Simulation summary

ZnNbVO<sub>6</sub> in Cm, -2% uniaxial strain along [100] | DFT-LDA | directionally averaged hole effective mass (harmonic mean) 1.563 m_0
BaPdSe<sub>2</sub>O<sub>6</sub> in C2/c | DFT (PBEsol) | directionally averaged hole effective mass (harmonic mean) 1.641 m_0
C<sub>10</sub>H<sub>6</sub>S<sub>2</sub> in P-1 | DFT-LDA (remark: doubtful) | directionally averaged hole effective mass (harmonic mean) 3.807 m_0
CaMgAg<sub>4</sub>Si<sub>2</sub>S<sub>8</sub> in Amm2 | r2SCAN meta-GGA (remark: doubtful) | directionally averaged hole effective mass (harmonic mean) 1.520 m_0
C<sub>3</sub>H<sub>6</sub>N<sub>8</sub> in P-1, -1% biaxial strain in the (001) plane | rVV10 (remark: doubtful) | directionally averaged hole effective mass (harmonic mean) 2.498 m_0
HgCoC4N4Se4 in I-4 | HISS | directionally averaged hole effective mass (harmonic mean) 3.860 m_0 | maximum site-projected spin moment 2.622 Bohr magnetons
GaBiS<sub>2</sub> in R-3m | GAM | directionally averaged hole effective mass (harmonic mean) 0.192 m_0
K4Cu2AsSb in Amm2, -2% uniaxial strain along [100] | DFT-LDA | directionally averaged hole effective mass (harmonic mean) 1.413 m_0
CSe<sub>2</sub> in Pbcn | PBEsol+D3 | directionally averaged hole effective mass (harmonic mean) 1.067 m_0
PbBiSbTe<sub>4</sub> in P2<sub>1</sub>/m | rev-vdW-DF2 | directionally averaged hole effective mass (harmonic mean) 0.096 m_0
Sn<sub>3</sub>S<sub>4</sub>Se<sub>2</sub>, nanosheet, +1.5% biaxial strain in its plane | r2SCAN meta-GGA | directionally averaged hole effective mass (harmonic mean) 0.441 m_0 | energy relative to the unstrained structure 4.900 meV/atom | mean in-plane 2D stress (positive = tensile) 1.308 N/m
Mg<sub>2</sub>NiO<sub>4</sub> in Cmmm | DFT-LDA | directionally averaged hole effective mass (harmonic mean) 3.292 m_0